DFT results

Within DFT (r2SCAN), K2CuCr2O8·2H2O (P-1, no. 2) is found to have a net spin moment of 0.0 μB/atom.
Within r²SCAN+U shifted to the HSE06 gap, CuUF6 (P-1, no. 2) is found to have a refractive index n at 39° from [010] (λ = 589 nm) of 1.60, a 589 nm refractive index for polarization 42° off the c-axis of 4.04 and a refractive index nearly perpendicular to (100) at a wavelength of 589 nm of 5.73.